compound	system	functional	remark	result
aluminum nitride (AlN)	(Ge_Al + Ge_Al) complex, charge -1, spin 1/2, about Cs symmetry, nucleus: N with 3 Al at 1.86 to 1.89 Å and 1 Ge at 2.03 Å, 4.34 Å from the atom with the most spin, mean of 2 alike	PBEsol on HSE06 geometries	this charge is never the stable one	a_iso(¹⁴N) 13.9 MHz; axial part b of the ¹⁴N hyperfine interaction (A∥ = a_iso + 2b) 1.58 MHz; ¹⁴N nuclear quadrupole coupling constant 1.17 MHz; Voronoi spin population of the atom 0.035 electrons
H interstitial in 3:1:2 (In:Hf:Zn) amorphous In-Hf-Zn oxide	sample mean	r2SCAN meta-GGA	a learned potential made the glass; not checked against measurements; the RPA puts such levels lower in energy	charge transition level ε(+1/-1) below the CBM using the lowest-energy site of each charge state (-1 state restricted to the hydride) -0.78 eV
amorphous Ga2O3	O atom (bonded to 3 Ga at 1.84 to 1.93 Å) (the lower in coupling of 2 such), defect-free, quenched sample 7	LAK on r2SCAN geometries	such values missed their lab check; a learned potential made the glass	NQCC C_Q for ¹⁷O 5.07 MHz
CHF3 adsorbed on bare θ-TaN(0001), ending in Ta	coverage 1.12 per nm², intact	r2SCAN+rVV10	the surface is metastable, as it has a lower form	deformation energy of the substrate 0.03 eV; E(adsorbate in adsorbed geometry) − E(relaxed free adsorbate) 0.05 eV; interaction energy (E_int) of the distorted fragments, adsorbate and surface -0.33 eV; E_c^nl contribution to E_ads -0.19 eV; ZPE change on adsorption 0.01 eV; largest harmonic wavenumber of the adsorbed species 3077 cm^-1
melt-quenched amorphous InGaZnO4 (quench rate 270 K/ps)	Zn atom (bonded to 4 O; 2.30 Å from the defect) at interstitial H (charge +1; as a hydroxyl; nearest metals Zn at 2.3 Å, Zn at 2.5 Å, Ga at 2.7 Å, Ga at 3.0 Å and In at 3.0 Å)	r2SCAN meta-GGA	not checked against measurements; a learned potential made the glass; without the cell's charged background, about 0.2 eV higher per unit of positive charge; with the core hole its sign may differ	Zn 1s XPS binding energy shift (initial-state approximation) referenced to the mean of all Zn sites in the defect-free film 0.17 eV; initial-state zinc 1s core-electron binding energy minus that of the same atom without the defect 0.45 eV
amorphous In-Ga-Zn-O (In:Ga:Zn = 1:3:6)	O atom (bonded to 2 Ga and 1 Zn at 1.85 to 1.96 Å), defect-free quenched configuration #8	LAK on r2SCAN geometries	such values missed their lab check; a learned potential made the glass	NQCC C_Q for ¹⁷O 4.61 MHz
N2H4* dissociation to 2 NH2* on Rh(211) pre-covered with 5.6 Cl atoms/nm²	slab cell with a surface area of 1.07 nm²	harmonic transition-state theory on r2SCAN+rVV10//rev-vdW-DF2	the same calculation in rev-vdW-DF2 missed its lab check on clean surfaces' barriers; any barrier to entering the layer is left out; the slab's lower magnetic state isn't used	log10 of the reactive sticking coefficient at 300 °C, neglecting site blocking by the layer 0.0
Nb6 cluster adsorbed on monolayer MoTe2	non-reacted adsorption configuration	HSE06+D3(BJ)//r2SCAN+rVV10	the same calculation in r2SCAN+rVV10 missed its lab check; the program warned about an electronic state; the flat form isn't level	energy of the heaped or upright form relative to the flat-lying form -1.68 eV